(111) surface of silicon with one H atop every top-layer Si atom, etch step Cl2(g) → Cl (on a further Si) + Cl (on a further Si), with the surface's Si-Si and Si-Si parted (the first reaction of Cl2 near the Ge-Si back bond of (*Si)GeCl3), in-plane supercell area: 1.15 nm2
functional: rev-vdW-DF2//r²SCAN+rVV10
remark: not checked against measurements
energy of adsorption before the reaction step (negative if bound): -0.27 eV
reaction energy from the separated reactants to the product: -0.79 eV

surface-fluorinated wurtzite ZnO(10-10), θ(F) = 11.9 nm⁻², ligand transfer F* + HI → I* + HF, which hands I to a top Zn atom (originally bonded to 4 F and 1 O), in-plane supercell area: 1.34 nm2
functional: r²SCAN+rVV10
remark: not checked against measurements; the surface is metastable, as it has a lower form
energy of adsorption before the reaction step (negative if bound): -0.44 eV
net reaction energy including product desorption, relative to the separated reactants: -0.80 eV
energy of the adsorbed product state with respect to the separated reactants: -1.06 eV
desorption energy of the volatile product: 0.26 eV

bare amorphous Al2O3, ligand transfer O* + SO2Cl2 → O-SO2Cl* + Cl*, which hands Cl to a top Al atom (originally bonded to 3 O), 1.11 nm² cell
functional: RPBE//r²SCAN+rVV10
remark: not checked against measurements; one patch of a glass that a learned potential made
energy of adsorption before the reaction step (negative if bound): 0.19 eV
reaction energy from the separated reactants to the product: -1.63 eV
reaction energy relative to the separated reactants, at the most favorable site found: -1.66 eV

bare (001) surface of monoclinic HfO2, etch step *HfF3 + HF(g) → *HfF3-F + H (on 1 OH) (HF splitting its H-F bond; once the site has reacted with 3 HF), in-plane supercell area: 1.06 nm2
functional: ωB97M-V//r²SCAN+rVV10
remark: not checked against measurements; the surface is metastable, as it has a lower form
energy of adsorption before the reaction step (negative if bound): -0.59 eV
reaction energy from the separated reactants to the product: -1.30 eV

Si0.5Ge0.5(100)-(2×1), with one F on each dimer atom, etch step (*Ge)2GeF2 + F2(g) → (*Ge)GeF3 + *GeF (F2 breaking the Ge-Ge back bond; once the site has reacted with 1 F2), 1.22 nm² cell
functional: rev-vdW-DF2//r²SCAN+rVV10
remark: not checked against measurements; one random arrangement of the alloy
energy of adsorption before the reaction step (negative if bound): -0.09 eV
reaction energy from the separated reactants to the product: -5.70 eV
reaction energy relative to the separated reactants, at the most favorable site found: -5.81 eV

amorphous SiO2 with 1.4 × 10¹⁴ free OH groups/cm², etch step (*O)3Si(OH) + HF(g) → (*O)2SiF(OH) + *OH (HF breaking the Si-O back bond), scission of the 1.64 Å bond at the Si with starting Si-O bonds of 1.62, 1.64, 1.64 and 1.66 Å, in-plane cell area 1.45 nm²
functional: RPBE//r²SCAN+rVV10
remark: not checked against measurements; a lower adsorbed state, with the proton already passed, may exist; one patch of a glass that a learned potential made; one site of one small amorphous model; the surface is metastable, as it has a lower form
energy change on adsorption of the intact reactant (negative if bound): -0.18 eV

pristine Mo(110) surface, etch step CHF3(g) → CHF2 (on 3 Mo) + F (on 3 Mo) (CHF3 breaking its C-F bond), in-plane supercell area: 1.12 nm2
functional: r²SCAN+rVV10
remark: not checked against measurements
energy of adsorption before the reaction step (negative if bound): -0.26 eV
reaction energy from the separated reactants to the product: -2.07 eV

β-Si3N4(0001) surface with 6.0 NH2/nm² and 6.0 NH/nm², reaction N-H* + SiCl4 → N-SiCl3* + HCl (first ligand exchange), 1.50 nm² simulation cell
functional: RPBE//r²SCAN+rVV10
remark: not checked against measurements
energy of adsorption before reaction, with negative values for bound states: 0.87 eV
overall reaction energy, from separated reactants to separated products: 0.32 eV
pre-desorption reaction energy, from separated reactants to adsorbed products: 1.15 eV
desorption energy of the gas-phase product: -0.83 eV

Ge(111)-H surface, reaction GeH2(g) + H* → GeH3* (insertion in a surface bond) at a surface Ge atom, 1.25 nm² simulation cell
functional: r²SCAN+rVV10
remark: not checked against measurements
energy of adsorption before reaction, with negative values for bound states: -0.88 eV
reaction energy relative to the separated reactants: -2.41 eV

clean Si0.75Ge0.25(001)-(2×1), reaction Si2H6(g) → Si2H5* + H* (dissociative adsorption) at the two atoms of one dimer (bare Si and bare Si), 2.41 nm² simulation cell
functional: rev-vdW-DF2//r²SCAN+rVV10
remark: not checked against measurements; one random arrangement of the alloy
energy of adsorption before reaction, with negative values for bound states: -0.58 eV
reaction energy relative to the separated reactants: -2.23 eV

clean Ge0.875Sn0.125(001)-(2×1) with a_in-plane = a_Ge (ε = −1.9%), reaction SiH2Cl2(g) → SiHCl2* + H* (dissociative adsorption) at the two atoms of one dimer (bare Ge and bare Ge), 2.56 nm² simulation cell
functional: HSE06-D3(BJ)//r²SCAN+rVV10
remark: not checked against measurements; one random arrangement of the alloy
energy of adsorption before reaction, with negative values for bound states: -0.58 eV
reaction energy relative to the separated reactants: -1.76 eV

H-covered 4H-SiC(0001), reaction CH4(g) + H* → CH3* + H2(g) (exchange with a surface group; the two bonds swap partners) at a surface Si atom, 0.98 nm² cell
functional: rev-vdW-DF2//r²SCAN+rVV10
remark: not checked against measurements
energy of adsorption before reaction, with negative values for bound states: -0.09 eV
overall reaction energy, from separated reactants to separated products: 0.16 eV
pre-desorption reaction energy, from separated reactants to adsorbed products: 0.12 eV
desorption energy of the gas-phase product: 0.04 eV

clean InP(001)-2×4 with mixed dimers, reaction Zn(C2H5)2(g) → ZnC2H5* + C2H5* (dissociative adsorption; ZnC2H5 goes to the P atom and C2H5 to the In atom) at the two atoms of one dimer (bare In and bare P), 2.77 nm² cell
functional: RPBE//r²SCAN+rVV10
remark: not checked against measurements
energy of adsorption before reaction, with negative values for bound states: 0.23 eV
reaction energy relative to the separated reactants: -0.61 eV

clean (010)-oriented α-MoO3 slab, ligand transfer O* + SO2Cl2 → O-SO2Cl* + Cl*, which hands Cl to a top Mo atom (originally bonded to 6 O), in-plane supercell area: 1.29 nm2
functional: r²SCAN+rVV10
remark: not checked against measurements; the slab may be too thin
energy of adsorption before the reaction step (negative if bound): -0.38 eV
reaction energy from the separated reactants to the product: 0.37 eV